Q: What does r2SCAN+rVV10 give for Cl/Pd(100) with 3.3 Cl atoms nm⁻² adsorbed on the originally clean surface (surface area of 1.21 nm² per cell) (remark: from a provisional projection; its electronic state is in doubt; r2SCAN+rVV10's magnetism here may be an artefact)?
A: The mean Cl-Pd ICOHP for added Cl bonded to 4 Pd is -1.31 eV and the mean Cl-Pd bond order (ICOBI) for added Cl bonded to 4 Pd is 0.19.